| Compound | Symmetry | Case | Theory | Result |
|---|---|---|---|---|
| B<sub>5</sub>N<sub>4</sub>As | I-4 | keeping the B<sub>5</sub>N<sub>4</sub>P lattice | r2SCAN+rVV10 | calculated bandgap 3.45 eV |
| Hg8Se3Te5 | P3m1 | - | PBEsol | bulk elastic modulus 44 GPa |
| CdMgSSe | P3m1 | - | AM05 | atomic volume 26.0 Å^3/atom |
| PbRaSO<sub>6</sub> | P312 | - | LDA | calculated bandgap 1.45 eV |